* Rh3Pb3Bi4 [I4/mcm], (001) surface: r2SCAN+rVV10 surface energy 0.37 J/m^2
* Cu15Cd8InSi8Te8S24 [P1]: r2SCANh calculated band gap E_g 1.43 eV
* Ba16OsW7O40 [No. 8]: r²SCAN incompressibility 89 GPa
* AlNb2N3 [P63/mmc]: r²SCAN net spin moment 0.00 Bohr magnetons per atom